Computed values

## ordered Na$_{0.6}$Li$_{0.4}$F (space group R$\bar{3}$m)
SevenNet-l3i5 (machine-learned potential) results
E$_{f}$: -2.81 eV per atom

## Ru$_{3}$Ir (space group Pmm2), +0.75% equibiaxial strain in (010)
PET-MAD-S 1.6 (machine-learned potential) results
V/N: 13.9 Å³/atom

## TiS2, sheet, on the lattice of SnS2
r2SCAN meta-GGA results
electron affinity: 5.82 eV

## TiVGe4 (space group F222), -0.8% uniaxial strain along [100]
GGA-PBE results
V/N: 15.4 Å³/atom

## NiFe (space group Pm$\bar{3}$m)
GGA-PBEsol results
mean nearest-neighbour (NN) spacing: 2.439 Å
lattice parameter a: 2.816 Å
mean distance between the iron site and the 8 closest atoms: 2.439 Å

## HgBiO2 (space group P4mm)
PBE+D3(BJ) results
D$_{calc}$: 10.22 g cm⁻³
mean nearest-neighbour (NN) spacing: 2.293 Å
lattice parameter a: 3.987 Å
c: 4.512 Å
mean distance between the mercury site and the 4 closest atoms: 2.403 Å

## Cs2Pt3S2Se2 (space group Fmm2), +1% biaxial strain in the (001) plane
GGA-PBEsol results
lattice parameter a: 6.574 Å
unit-cell parameter b: 11.21 Å
c: 13.55 Å
D$_{calc}$: 7.138 g cm⁻³
mean nearest-neighbour (NN) spacing: 2.683 Å
shortest Pt nearest-neighbour distance: 2.349 Å

## TiSnS4 (space group P-3m1)
DFT-LDA results
remark: doubtful: the gap is so narrow that the bands may be inverted
effective mass of electrons: 0.63 mₑ